Crystal; Space group; Theory; Bulk modulus [GPa]
orthorhombic La2AlSi2; Immm, orthorhombic; DFT-LDA; 79
tetragonal In4P2AsSb; I-4, tetragonal; r2SCAN meta-GGA; 58
tetragonal NbNi2Ag; P4/mmm, tetragonal; DFT (PBEsol); 177
HfPtGe2; P4/nmm; HSE06 hybrid DFT; 136